Calculated properties

| Compound | Symmetry | System | Method | Remark | Result |
|---|---|---|---|---|---|
| diamond-cubic Ge | - | pair made of a substitutional P impurity and a substitutional P impurity (P_{Ge}–P_{Ge}), at the measured lattice, charge 0 | r²SCAN | - | average Bader charge of 6 Ge atoms 3.1 Å from the defect center 0.18 e; average Bader charge of 4 Ge atoms 4.1 Å from the defect center 0.00 e; average Bader charge of 6 Ge atoms 5.1 Å from the defect center 0.01 e |
| (2×1)-reconstructed Si0.5Ge0.5(100) with each dimer atom capped by a single H | - | surface Ge atom (bonded to H and 2 Ge, and to Ge of the adsorbate; level with the adsorbate-free surface's top heavy atom) beside reacted GeCl4 (split into Cl3Ge (on Ge) and Cl (on Si)), coverage 0.82 per nm² | r2SCAN on r2SCAN+rVV10 geometries | one random arrangement of the alloy; other products may be lower | Ge Bader charge (ground state) 0.33 e; Bader charge on Ge in the core-hole state, including the charge of the hole 0.06 e |
| alpha-quartz GeO2 | P3_121, trigonal | S on the O site (S_{O}), charge 0 | r²SCAN | - | q_Bader(Ge) for one atom 3.4 Å from the defect center 2.51 e; q_Bader(O) for one atom 3.5 Å from the defect center -1.26 e |